Simulation summary

Within r2SCAN+rVV10//rev-vdW-DF2, CH3CH2NH2 adsorbed on Co/Si-terminated CoSi2(110) (remark: the same calculation in rev-vdW-DF2 missed its lab check) is found to have a ΔE_ads (negative for stable adsorption) of -1.39 eV and a formation energy E_f with respect to gaseous CH4, NH3 and H2 of 0.38 eV.
CH3-precovered Rh(111) (6.0 CH3 per nm²) with adsorbed RhF6 (slab cell with a surface area of 1.01 nm²) was studied in rev-vdW-DF2 (remark: this method missed its lab check on clean surfaces; the search may have missed a lower arrangement of the layer), where its ΔE_ads (negative for stable adsorption) equals -4.90 eV and its ΔE_ads relative to the clean surface (positive = weaker adsorption) equals -0.82 eV.
Within RPBE//rev-vdW-DF2, MoOCl4/Mo3Si(110) (Si-terminated, Si precoverage 8.9 nm⁻²) (slab cell with a surface area of 1.35 nm²) (remark: the same calculation in rev-vdW-DF2 missed its lab check on clean surfaces; an adsorbed state may be short-lived; it may split as it lands) is found to have a ΔE_ads (negative for stable adsorption) of -0.73 eV.
the N2O adsorbate on the Ru(0001) slab with a pre-existing adlayer of 1.9 Cp rings/nm² (slab cell with a surface area of 1.59 nm²) was studied in optB88-vdW//rev-vdW-DF2 (remark: the same calculation in rev-vdW-DF2 missed its lab check on clean surfaces), where its ΔE_ads (negative for stable adsorption) equals -1.49 eV.